First-principles data

RbPaVO4 in Imma | r2SCAN+U | field gradient Vzz (Rb): 6.94 ×10²¹ V/m² | field gradient's asymmetry (Rb): 0.91 | quadrupole coupling size (Rb): 22.4 MHz | highest NQR line (Rb): 12.6 MHz | field gradient Vzz (V): 2.07 ×10²¹ V/m² | field gradient's asymmetry (V): 0.88
Bi3ZrNbO9 (bismuth zirconium niobium oxide) in P21 | DFT-HSE06 | calculated band gap: 4.09 eV
Sb2CNH3F14 in P21/m | DFT-r2SCAN | r2SCAN gap without the coupling: 5.72 eV
C5H5BF4KNO in Pbcm | r2SCAN+rVV10 | nearest neighbours (K–F): 2.58 Å